AsHoS [#62], at 600 kelvin; DFT (r2SCAN); median heat-carrier MFP: 11 nm; v_median of heat-carrying phonons: 2.2 km s⁻¹; median heat-carrier lifetime: 5.2 ps
Ba₄Cu₂O₇ [#14], at 300 kelvin; DFT (r2SCAN); median heat-carrier MFP: 53 nm; v_median of heat-carrying phonons: 2.5 km s⁻¹; median heat-carrier lifetime: 19 ps
O₁₃P₄Pb₃ [#2], at 300 kelvin; DFT (r2SCAN); median heat-carrier MFP: 8.7 nm; v_median of heat-carrying phonons: 1.7 km s⁻¹; median heat-carrier lifetime: 4.7 ps
chromium(III) oxide chloride [#59], at 300 kelvin; r2SCAN+U+rVV10; median heat-carrier MFP: 65 nm; v_median of heat-carrying phonons: 3.9 km s⁻¹; median heat-carrier lifetime: 15 ps
S₃SnTi [#62], at 300 kelvin; r2SCAN+rVV10; median heat-carrier MFP: 13 nm; v_median of heat-carrying phonons: 1.9 km s⁻¹; median heat-carrier lifetime: 6.1 ps
ordered GeTe₀.₇₅Se₀.₂₅ [#160], at 300 kelvin; r2SCAN+rVV10; median heat-carrier MFP: 8.8 nm; v_median of heat-carrying phonons: 1.5 km s⁻¹; median heat-carrier lifetime: 6.0 ps
AgORb [#139], at 300 kelvin; DFT (r2SCAN); median heat-carrier MFP: 21 nm; v_median of heat-carrying phonons: 1.4 km s⁻¹; median heat-carrier lifetime: 12 ps
holmium hydride oxide [#216], at 300 kelvin; DFT (r2SCAN); median heat-carrier MFP: 110 nm; v_median of heat-carrying phonons: 3.0 km s⁻¹; median heat-carrier lifetime: 29 ps